formula	symmetry	theory	G [GPa]	modulus of elasticity [GPa]
LaIr2SnSi	P4/nmm	r²SCAN	65	171
GdTaO4	P2/c	r2SCAN+rVV10	77	199
β-Ti3Au	-	r²SCAN	77	197
HfRhGa5	P4/mmm	r²SCAN	49	129